First-principles data

VASP (PBEsol) predicts that germanium containing 10^18.8 gallium atoms per cm³ as grown in a 10^−2.5 bar hydrogen ambient at 900 °C has a log10 of the holes per cm³ of 18.99, an acceptor level of 0.00790 eV and a supersaturation of -1.10 eV.